We ran r²SCAN on Cu<sub>10</sub>Ag<sub>4</sub>PtNi (space group Pm) (-3% uniaxial deformation along [001]) and found that its volume per atom is 13.1 Å³ per atom. When MnFePd2Ni4 (space group Pmm2) is calculated with GGA-PBEsol, the volume per atom is 11.9 Å³ per atom. We ran BEEF-vdW on Ru<sub>3</sub>Al<sub>3</sub>Ti<sub>2</sub> (space group R-3m) and found that its volume per atom is 15.0 Å³ per atom. When Cu<sub>2</sub>Ti<sub>2</sub>GeSiSb<sub>2</sub> (space group P-4m2) is calculated with GGA-PBEsol, the volume per atom is 16.4 Å³ per atom. When Cu<sub>2</sub>PtY<sub>3</sub>Mg<sub>3</sub> (space group P-62m) is calculated with GGA-PBEsol, the volume per atom is 20.8 Å³ per atom. When Hg5Se4Te (space group P3m1) is calculated with PET-OMAD-S (machine-learned potential), the volume per atom is 30.0 Å³ per atom. When C3Si (space group Pmma) (+3% biaxial strain in the (001) plane) is calculated with SevenNet-l3i5 (machine-learned potential) (remark: doubtful: it relaxed to a cell whose proportions differ from the given one's by over 8%), the volume per atom is 8.3 Å³ per atom. We ran r²SCAN on AuCoTi<sub>2</sub> (space group P4/mmm) and found that its volume per atom is 15.2 Å³ per atom.